1. Fr2UF8 (I4/mmm): r²SCAN+U shortest U–F bond length 2.12 Å, shortest Fr–F bond length 3.13 Å